Calculated properties

| Formula | Symmetry | Case | Theory | Remark | Result | experiment |
|---|---|---|---|---|---|---|
| tetragonal EuGe2Ir2 | I4/mmm | - | MS-PBEl | doubtful: it includes the strain energy of another functional's geometry | ΔE_f -0.7 eV/atom | - |
| ScPt2Zn3 | P6/mmm | - | DFT-PBEsol | - | N(E) within ~0.2 eV of E_F 0.547 states/eV per atom; G_H 56.07 GPa; Hill Young's modulus E_H 149.4 GPa; elastic stiffness c11 209.8 GPa; elastic stiffness c12 111.5 GPa; elastic stiffness c13 103.8 GPa | - |
| cubic Hf3Te | Pm-3m | - | MACE-MPA-0 (machine-learned potential) | - | ΔE_f -0.1 eV/atom | - |
| rhombohedral AgBiBr6Li2 | R3 | +2% isotropic strain within the (0001) plane | DFT-PBEsol | - | strain energy E_s 2.512 meV/atom; average of the two in-plane principal stresses (tension taken as positive) 0.741 GPa | - |
| tetragonal Ag2S4SnZn | I-4 | - | HISS | - | theoretical E_gap 2.3 eV | - |
| TiMnTe4 | P-3m1 | at 2 GPa | rVV10 | - | N(E) within ~0.2 eV of E_F 0.600 states/eV per atom; near-E_F spin polarization -21.84 %; maximum site-projected spin moment 2.895 Bohr magnetons | - |
| tetragonal CdHgSe4Zn2 | I-42m | - | DFT-PBEsol | - | volume 25 Å³/atom | - |
| tetragonal NbNiTaZn | P4mm | - | DFT-PBEsol | - | directionally averaged resistivity–mean free path product 8.481 10⁻¹⁶ Ω m²; basal-plane resistivity scaling figure of merit (ρ_0λ) 7.592 10⁻¹⁶ Ω m²; product of resistivity and electron mean free path along the c direction 11.07 10⁻¹⁶ Ω m²; ν_VRH 0.390; aggregate compressional wave velocity V_P 4.622 km s⁻¹; transverse elastic wave velocity in the polycrystal 1.960 km s⁻¹ | - |
| trigonal Hg2Mg2SSe3 | P3m1 | - | DFT-PBEsol | - | volume 27 Å³/atom | - |
| monoclinic Cu2HgIn2Se5 | Cm | - | DFT (r2SCAN) | - | lowest optical phonon frequency at Γ (imaginary shown as negative) 24.30 cm-1 | - |
| half-Heusler MgPtSb | F-43m | - | DFT (r2SCAN) | - | a-axis length 6.293 Å; mass per unit volume 9.091 g/cm3; mean distance to the closest neighbouring atom 2.725 Å | a = 6.263 Å (filled zincblende type) |
| orthorhombic AuIS2 | C222_1 | - | r²SCAN+D3(BJ) | doubtful: two programs disagree under rVV10 | conduction-band effective mass 0.44 m_0 | - |